With AM05, we obtain for Ba4Cu4P2SbAs (space group Imm2) (remark: doubtful: it includes the strain energy of another functional's geometry) a mixing energy relative to Ba2Cu2PAs and Ba2Cu2PSb in the P-6m2 structure of 1.423 meV atom⁻¹.